formula & space group & case & theory & remark & result \\
\hline
amorphous InGaZnO_x (In/Ga/Zn molar ratio 1/1/4) & - & Ga atom (bonded to 4 O at 1.80 to 1.87 Å), pristine, quenched model 3 & r²SCAN with semicore states & such values missed their lab check; a learned potential made the glass & NQCC C_Q for Ga-71 -18.7 MHz \\
α-quartz SiO2 & P3_221 & defect pair of As replacing Si and C replacing O, charge 0, spin 1/2, about C1 symmetry, nucleus: Si with 3 O at 1.60 to 1.63 Å and 1 C at 1.85 Å, 1.85 Å from the atom with the most spin & HSE & the isotropic part lacks core polarization & eigenvalue of A(²⁹Si) closest to zero 44.0 MHz; ²⁹Si hyperfine parameter A2 (principal values ordered by magnitude) 48.9 MHz; ²⁹Si principal hyperfine coupling constant of largest magnitude 51.5 MHz \\
gas-phase dissociative ionization e⁻ + TiCl3(StBu) → TiCl2(StBu) + Cl⁺ + 2 e⁻ & - & - & r²SCAN-D4//ωB97X-D3(BJ) & not checked against measurements & thermochemical reaction threshold ΔE(0 K) 17.31 eV \\
two-atom system of uncharged Ru and Hg in free space & - & lowest-energy state found, classical scattering from the repulsive branch, as a function of c.m. collision energy & scalar-relativistic Hartree-Fock & not checked against measurements & MTCS at 100 eV 5.62 Å²; MTCS at 300 eV 3.56 Å²; MTCS at 1000 eV 2.07 Å²; MTCS at 3000 eV 1.17 Å² \\
reaction MoCl2* + H* → MoCl* + HCl* on Mo/Si-terminated tetragonal MoSi2(110) & - & - & rev-vdW-DF2 & this method missed its lab check & activation energy relative to the separately adsorbed reactants 1.79 eV \\
free-standing (101)-cut membrane of rutile-structured TiO2 (P42/mnm) comprising 5 cationic layers & - & unpassivated & HSE06 on r²SCAN+rVV10 geometries & not checked against measurements; the k-mesh can miss a band edge & χ (bulk CBM, two-surface average) 4.12 eV \\
pristine bixbyite Y2O3(111) surface & - & reaction Y* + 3 Hacac(g) → Y vacancy holding 3 H + Y(acac)3(g) at a top Y atom (originally bonded to 5 O), A = 1.94 nm² per surface cell & RPBE//r²SCAN+rVV10 & r2SCAN+rVV10 missed its lab check on which materials etch & overall reaction energy, normalized per atom removed -1.55 eV \\
ZnO:Ta (P63mc, [Ta] = 1.2×10²¹ cm⁻³, 2.78% of Zn sites) & - & neutral dopants in a periodic supercell, lattice constants fixed at the undoped r2SCAN values, 3m site symmetry, without SOC & TASK on r²SCAN geometries & not checked against measurements; its carriers are neither clearly free nor bound & doping-induced valence band edge shift (aligned at the host cores) -0.027 eV; unfolded spectral weight of the valence band maximum 77 %; tantalum character of the valence band edge 0.1 % \\
originally adsorbate-free amorphous Al2O3 following an uptake of 2.7 HF per nm² & - & A = 1.11 nm² per surface cell & r²SCAN+rVV10 & a rebuilt layer, which a real surface needn't reach; one patch of a glass that a learned potential made & mean net atomic charge (Bader) of added F with 1 Al neighbours -0.89 e; d(F-Al), mean for added F bonded to 1 Al 1.660 angstrom \\
free-standing h-BN monolayer with one hexagonal ring removed and its 6 rim atoms each terminated with one H, plus one Re adatom & - & - & RPBE on r²SCAN+rVV10 geometries & the same calculation in r2SCAN+rVV10 missed its lab check; the path didn't fully converge; a second code binds it more weakly & saddle-point energy for passing through, measured from the free-atom limit 0.46 eV \\
reaction Rh(Cp)* → Rh(cyclo[CCHCHCHCH])* + H* on Si-terminated MnP-type RhSi(011) (axes b < a < c) & - & - & harmonic transition-state theory on optB88-vdW//rev-vdW-DF2 & the same calculation in rev-vdW-DF2 missed its lab check on barriers; the barrier may be too low, as DFT didn't follow the whole path & decadic logarithm of the forward rate coefficient in s⁻¹ at 200 °C -4.4; decadic logarithm of the forward rate coefficient in s⁻¹ at 300 °C -1.5; decadic logarithm of the forward rate coefficient in s⁻¹ at 400 °C 0.6; log10 kb (s⁻¹ per site, unit coverages) at 300 °C 1.7 \\
bare β-Ga2O3(010) & - & C atom (in C2H5S; bonded to 3 H and C) of reacted EtSH (split into C2H5S (on Ga) and H (on O)), coverage 0.73 per nm² & PBEsol ΔSCF on r²SCAN+rVV10 geometries & not checked against measurements; the surface is metastable, as it has a lower form; other products may be lower & C 1s XPS chemical shift from C bound to 3 H and one C in gas-phase CH3CH2SH -0.27 eV \\